reaction Ru(PhEt)(chd)* → Ru(cyclo[C(CHCH3)CHCHCHCHCH])(chd)* + H* on Ru(0001) precovered with 3.8 NH per nm², 1.59 nm² cell, PhEt: ethylbenzene, chd: 1,3-cyclohexadiene / rev-vdW-DF2 / breaking C-H bond distance at the TS: 1.47 Å / magnitude of the imaginary frequency at the transition state in the rigid-slab approximation: 883 cm⁻¹ / total net Bader charge of the adsorbed species in the TS geometry: -0.29 e / ZPE correction to E$_a$,fwd: -0.14 eV